We ran r2SCAN+rVV10 on GaCr5 (C2/m) and found that its ρ is 7.06 g cm⁻³, its decomposition energy ΔEd (compound minus competing phases) is -13 meV atom⁻¹ and its cohesive energy Ec is 3.69 eV per atom.
We ran r2SCAN+U on Cr2Al3Co3O12 (R3) and found that its ρ is 5.21 g cm⁻³ and its decomposition energy ΔEd (compound minus competing phases) is 51 meV atom⁻¹.
When Cs2PdBr3Cl (Cmc21) is calculated with r2SCAN+rVV10, the ρ is 4.44 g cm⁻³ and the cohesive energy Ec is 3.15 eV per atom.
When Pd8In (I4/mmm) is calculated with PBE, the ρ is 11.29 g cm⁻³, the decomposition energy ΔEd (compound minus competing phases) is -13 meV atom⁻¹, the cohesive energy Ec is 3.77 eV per atom and the density of states at the Fermi level is 1.27 per eV per atom.
We ran r2SCAN on Sn3NiK (Pm-3m) and found that its ρ is 5.71 g cm⁻³, its decomposition energy ΔEd (compound minus competing phases) is 301 meV atom⁻¹, its cohesive energy Ec is 3.00 eV per atom and its density of states at the Fermi level is 0.79 per eV per atom.
We ran PBE on HfNiPH (Pnma) and found that its ρ is 9.99 g cm⁻³, its decomposition energy ΔEd (compound minus competing phases) is 121 meV atom⁻¹, its cohesive energy Ec is 4.91 eV per atom and its density of states at the Fermi level is 0.24 per eV per atom.
We ran r2SCAN+U on ZrNiRbF7 (Amm2) and found that its ρ is 4.16 g cm⁻³ and its decomposition energy ΔEd (compound minus competing phases) is 83 meV atom⁻¹.
When VSrLiO4 (C2/m) is calculated with r2SCAN, the ρ is 3.86 g cm⁻³ and the cohesive energy Ec is 5.62 eV per atom.
When ZrSrSe3 (R-3) is calculated with r2SCAN+rVV10, the ρ is 4.80 g cm⁻³ and the cohesive energy Ec is 5.03 eV per atom.
We ran r2SCAN on CuCaN (P4/mmm) and found that its ρ is 4.26 g cm⁻³, its decomposition energy ΔEd (compound minus competing phases) is 90 meV atom⁻¹ and its density of states at the Fermi level is 0.149 per eV per atom.
We ran r2SCAN on Pd2K3CsH4 (P4/mmm) and found that its ρ is 3.44 g cm⁻³, its decomposition energy ΔEd (compound minus competing phases) is 19 meV atom⁻¹ and its cohesive energy Ec is 2.37 eV per atom.
When Tl3NO3Br2 (Amm2) is calculated with r2SCAN+rVV10, the ρ is 6.98 g cm⁻³, the decomposition energy ΔEd (compound minus competing phases) is 22 meV atom⁻¹ and the cohesive energy Ec is 3.35 eV per atom.
We ran r2SCAN+rVV10 on xenotime-type EuPO4 and found that its ρ is 5.46 g cm⁻³, its decomposition energy ΔEd (compound minus competing phases) is -122 meV atom⁻¹ and its cohesive energy Ec is 5.92 eV per atom.
When Sn2Cd3K2 (I213) (treated as non-magnetic) is calculated with r2SCAN, the ρ is 4.15 g cm⁻³, the cohesive energy Ec is 1.70 eV per atom and the density of states at the Fermi level is 0.16 per eV per atom.
In the lab, GeP (tetragonal high-pressure phase (distorted NaCl), quenched, I4mm) shows a density of 4.9 g/cm³ (X-ray density). We ran r2SCAN+D4 on monoclinic GeP (C2/m) and found that its ρ is 3.99 g cm⁻³ and its decomposition energy ΔEd (compound minus competing phases) is -13 meV atom⁻¹.
When Fe4Cs13O17 (P1) is calculated with r2SCAN+U, the ρ is 4.60 g cm⁻³ and the decomposition energy ΔEd (compound minus competing phases) is 29 meV atom⁻¹.
When CrMg4AsSe3 (P4/nmm) is calculated with r2SCAN+rVV10, the ρ is 4.39 g cm⁻³, the decomposition energy ΔEd (compound minus competing phases) is 35 meV atom⁻¹ and the cohesive energy Ec is 3.59 eV per atom.
We ran r2SCAN on NbPN3 (C2/c) and found that its ρ is 5.25 g cm⁻³, its decomposition energy ΔEd (compound minus competing phases) is 32 meV atom⁻¹, its cohesive energy Ec is 5.60 eV per atom and its density of states at the Fermi level is 0.15 per eV per atom.
We ran r2SCAN on HfCdO3 (R3c) and found that its ρ is 8.82 g cm⁻³, its decomposition energy ΔEd (compound minus competing phases) is 19 meV atom⁻¹ and its cohesive energy Ec is 5.96 eV per atom.
We ran r2SCAN on InCuF6 (P312) and found that its ρ is 5.01 g cm⁻³, its decomposition energy ΔEd (compound minus competing phases) is 20 meV atom⁻¹ and its cohesive energy Ec is 3.66 eV per atom.
We ran r2SCAN+rVV10 on CeCs2I6 (Fm-3m) and found that its ρ is 4.70 g cm⁻³, its decomposition energy ΔEd (compound minus competing phases) is -12 meV atom⁻¹ and its cohesive energy Ec is 3.20 eV per atom.
When TaCs2SbO6 (C2/m) is calculated with r2SCAN, the ρ is 6.21 g cm⁻³, the decomposition energy ΔEd (compound minus competing phases) is 3 meV atom⁻¹ and the cohesive energy Ec is 5.17 eV per atom.
When Nb2VOs3 (P63/mmc) is calculated with r2SCAN, the ρ is 14.35 g cm⁻³, the decomposition energy ΔEd (compound minus competing phases) is 47 meV atom⁻¹, the cohesive energy Ec is 7.22 eV per atom and the density of states at the Fermi level is 1.12 per eV per atom.
When Th2YHO5 (P3m1) is calculated with r2SCAN, the ρ is 8.36 g cm⁻³, the decomposition energy ΔEd (compound minus competing phases) is 13 meV atom⁻¹ and the cohesive energy Ec is 7.23 eV per atom.
When FeO2H (goethite, Pnma) is measured, the density is 4.37 g/cm³. When FeO2H (P2/c) is calculated with r2SCAN+rVV10, the ρ is 4.16 g cm⁻³, the decomposition energy ΔEd (compound minus competing phases) is 66 meV atom⁻¹ and the cohesive energy Ec is 4.66 eV per atom.
In experiments on CdC2N2 (cubic, Pn-3m), the density is 2.23 g/cm³ (298 K). When CdC2N2 (C2/m) is calculated with r2SCAN, the ρ is 3.02 g cm⁻³, the decomposition energy ΔEd (compound minus competing phases) is 479 meV atom⁻¹ and the cohesive energy Ec is 4.71 eV per atom.
We ran PBE on Au3Ca3Sb4 (I-43d) and found that its ρ is 7.59 g cm⁻³, its decomposition energy ΔEd (compound minus competing phases) is 64 meV atom⁻¹, its cohesive energy Ec is 3.23 eV per atom and its density of states at the Fermi level is 0.70 per eV per atom.
We ran PBE on IrLa4SbSe2 (I4/mmm) and found that its ρ is 7.04 g cm⁻³, its decomposition energy ΔEd (compound minus competing phases) is 71 meV atom⁻¹, its cohesive energy Ec is 5.44 eV per atom and its density of states at the Fermi level is 1.03 per eV per atom.
When Tl3Eu (P63/mmc) is calculated with r2SCAN, the ρ is 10.20 g cm⁻³, the decomposition energy ΔEd (compound minus competing phases) is 94 meV atom⁻¹, the cohesive energy Ec is 2.36 eV per atom and the density of states at the Fermi level is 0.53 per eV per atom.
When NaWF4 (P2/c) is calculated with r2SCAN+U, the ρ is 5.65 g cm⁻³ and the decomposition energy ΔEd (compound minus competing phases) is 79 meV atom⁻¹.
As measured, SnBr2 (Pnma) has a density of 4.923 g/cm³ and a cohesive energy of 2.71 eV per atom (heats of formation). When SnBr2 (C2/c) is calculated with r2SCAN, the ρ is 3.65 g cm⁻³ and the cohesive energy Ec is 2.78 eV per atom.
When TaInCa2O6 (I4/m) is calculated with r2SCAN, the ρ is 6.17 g cm⁻³, the decomposition energy ΔEd (compound minus competing phases) is 67 meV atom⁻¹ and the cohesive energy Ec is 6.07 eV per atom.